{"formula": "In₃NiY₂", "sg": "Pmm2", "xc": "r²SCAN", "closest Ni–In contact distance [Å]": 2.60, "nearest-neighbour In–In distance [Å]": 2.82, "closest Y–Ni contact distance [Å]": 2.97, "closest Y–In contact distance [Å]": 3.06}
{"formula": "AlPr₃N", "sg": "Pm3̄m", "xc": "r2SCAN+rVV10", "closest Pr–N contact distance [Å]": 2.51, "closest Pr–Al contact distance [Å]": 3.56}
{"formula": "Sn₃Na₂K₂S₈", "sg": "C2/c", "xc": "r2SCAN+rVV10", "closest Sn–S contact distance [Å]": 2.35, "closest Na–S contact distance [Å]": 2.76, "closest K–S contact distance [Å]": 3.14}
{"formula": "NaH₅P₂O₆", "sg": "Cc", "xc": "r²SCAN", "closest H–O contact distance [Å]": 1.01, "closest H–P contact distance [Å]": 1.39, "closest P–O contact distance [Å]": 1.50, "closest Na–O contact distance [Å]": 2.36}
{"formula": "RbGaBr4", "sg": "Pnma", "xc": "r2SCAN+rVV10", "closest Ga–Br contact distance [Å]": 2.33, "closest Rb–Br contact distance [Å]": 3.48}
{"formula": "CoFe₆Ge", "sg": "P4/mmm", "xc": "r²SCAN", "closest Fe–Co contact distance [Å]": 2.46, "nearest-neighbour Fe–Fe distance [Å]": 2.46, "closest Fe–Ge contact distance [Å]": 2.52}
{"formula": "AlCsSe₂", "sg": "C2/c", "xc": "r2SCAN+rVV10", "closest Al–Se contact distance [Å]": 2.39, "closest Cs–Se contact distance [Å]": 3.74}
{"formula": "BiHo₃Na₄O₈", "sg": "R3̄m", "xc": "r²SCAN", "closest Ho–O contact distance [Å]": 2.28, "closest Bi–O contact distance [Å]": 2.37, "closest Na–O contact distance [Å]": 2.45}
{"formula": "VCs₂H₄F₁₀", "sg": "P2₁/c", "xc": "r2SCAN+U", "closest H–F contact distance [Å]": 0.96, "closest V–F contact distance [Å]": 1.79, "closest Cs–F contact distance [Å]": 3.08}
{"formula": "C₁₂H₈Br₂CoN₄", "sg": "Pnnm", "xc": "r2SCAN+rVV10", "closest C–H contact distance [Å]": 1.08, "closest C–N contact distance [Å]": 1.16, "nearest-neighbour C–C distance [Å]": 1.38, "closest Co–N contact distance [Å]": 2.12, "closest Co–Br contact distance [Å]": 2.59}
{"formula": "CoKRbCl₄", "sg": "P2₁/m", "xc": "r2SCAN+U+rVV10", "closest Co–Cl contact distance [Å]": 2.26, "closest K–Cl contact distance [Å]": 3.10, "closest Rb–Cl contact distance [Å]": 3.26}
{"formula": "Cr2Fe21B6", "sg": "Fm-3m", "xc": "r²SCAN", "closest Fe–B contact distance [Å]": 2.11, "nearest-neighbour Fe–Fe distance [Å]": 2.37, "closest Cr–Fe contact distance [Å]": 2.47}
{"formula": "NaNiPu2S4", "sg": "Cmcm", "xc": "r²SCAN", "closest Ni–S contact distance [Å]": 2.29, "closest Pu–S contact distance [Å]": 2.71, "closest Na–S contact distance [Å]": 3.08}
{"formula": "Ba4Sr5Ca4", "sg": "I4/m", "xc": "r²SCAN", "nearest-neighbour Ca–Ca distance [Å]": 3.92, "closest Sr–Ca contact distance [Å]": 4.16, "closest Ba–Sr contact distance [Å]": 4.21, "nearest-neighbour Sr–Sr distance [Å]": 4.33}
{"formula": "KH2PO4", "sg": "Fdd2", "xc": "r²SCAN", "closest H–O contact distance [Å]": 1.03, "closest P–O contact distance [Å]": 1.51, "closest K–O contact distance [Å]": 2.79}
{"formula": "NiY₄TeSe₂", "sg": "P2/m", "xc": "r2SCAN+rVV10", "closest Y–Ni contact distance [Å]": 2.76, "closest Y–Se contact distance [Å]": 2.84, "closest Y–Te contact distance [Å]": 3.00}